First-principles data

Q: What does r2SCAN+U give for Cr₇MnSr₁₆Sb₈O₄₈ [I4/m] (remark: the magnetic order is undecided)?
A: The net spin moment is 0.01 μB/atom.

Q: What does HSE06 give for YTlO₃ [R3c]?
A: The net spin moment is 0.00 μB/atom.

Q: What does r2SCAN give for Hf₂₃MgN₁₂ [Pmm2]?
A: The net spin moment is 0.00 μB/atom.

Task: estimate the HSEsol result for PdBe₂₆Se₂₇ [F4̄3m] (remark: the magnetic order is undecided).
Answer: net spin moment 0.04 μB/atom

Q: What does r2SCAN+rVV10 give for Ga₂SbTe₃ [Immm]?
A: The net spin moment is 0.00 μB/atom.

Q: What does r2SCAN give for Y₃As₂Te [I4/mmm]?
A: The net spin moment is 0.00 μB/atom.

Task: estimate the r2SCAN result for TcVHf [Imma].
Answer: net spin moment 0.00 μB/atom

Task: estimate the r2SCANh result for ordered AgIn₀.₇₅Ga₀.₂₅Se₂O₈ [C2/m].
Answer: net spin moment 0.00 μB/atom

Q: What does r2SCAN give for Ni₄Fe₅ [I4/mmm]?
A: The net spin moment is 1.89 μB/atom.

Task: estimate the r2SCAN result for Pb₃Pt₁₂Hf [P4/mmm].
Answer: net spin moment 0.00 μB/atom

Task: estimate the r2SCAN result for In₃Li₂SbO₈ [P4₃32].
Answer: net spin moment 0.00 μB/atom

Q: What does r2SCAN+rVV10 give for ammonia borane [Cmc2₁]?
A: The net spin moment is 0.00 μB/atom.

Q: What does r2SCAN give for MgAg₄CaS₄ [P3̄m1]?
A: The net spin moment is 0.00 μB/atom.

Task: estimate the r2SCAN result for orthorhombic YFeO3 [Pnma].
Answer: net spin moment 0.00 μB/atom

Task: estimate the r2SCAN result for NbIrZn [F-43m].
Answer: net spin moment 0.36 μB/atom

Q: What does vdW-DF-cx give for Bi₂OSe₂ [P4/nmm]?
A: The net spin moment is 0.00 μB/atom.

Q: What does r2SCAN give for FeZr₅Sb₃ [P6₃/mcm]?
A: The net spin moment is 0.00 μB/atom.

Q: What does r2SCAN give for BaCa2Au4 [Immm]?
A: The net spin moment is 0.00 μB/atom.

Task: estimate the r2SCAN result for GaSm₃C [Pnma] (remark: 4f moments left out).
Answer: net spin moment 0.00 μB/atom

Task: estimate the revTPSS result for W₅Ta₃ [Im3̄m].
Answer: net spin moment 0.00 μB/atom

Q: What does r2SCAN give for ScW(PO4)3 [R-3]?
A: The net spin moment is 0.00 μB/atom.

Task: estimate the r2SCAN result for NaGeTaO₅ [C2/c].
Answer: net spin moment 0.00 μB/atom

Task: estimate the r2SCAN+rVV10 result for Bi₄Ca₃ [Cmcm].
Answer: net spin moment 0.00 μB/atom

Q: What does r2SCAN give for silicon hexaboride [R3̄m]?
A: The net spin moment is 0.08 μB/atom.

Task: estimate the HSEsol result for ordered Hg₀.₀₆₂₅Cd₀.₄₃₇₅Zn₀.₅Te₀.₇₅Se₀.₂₅ [P1].
Answer: net spin moment 0.00 μB/atom

Q: What does r2SCAN+rVV10 give for GaLa₃SeBr₂ [P4/mmm]?
A: The net spin moment is 0.00 μB/atom.

Q: What does r2SCAN give for Tb18RuOs35Si36 [C2] (remark: 4f moments left out)?
A: The net spin moment is 0.00 μB/atom.

Task: estimate the r2SCAN result for Mn₆Si₂B [P6̄2m].
Answer: net spin moment 1.96 μB/atom

Task: estimate the r2SCAN result for PtAlGe [F-43m].
Answer: net spin moment 0.00 μB/atom

Q: What does r2SCAN give for B2 ScRh [Pm-3m]?
A: The net spin moment is 0.00 μB/atom.

Q: What does r2SCAN give for Y2AsP [R-3m]?
A: The net spin moment is 0.00 μB/atom.

Task: estimate the r2SCAN result for Mg2PbN [P63/mmc].
Answer: net spin moment 0.00 μB/atom